SCAN gives SnSi4GeC6 (Cm, #8) (remark: doubtful: it includes the strain energy of another functional's geometry) an energy of mixing ΔE_mix (reference states: SnSi5C6 and SnGe5C6, both in space group Cm) of 10.91 meV/atom.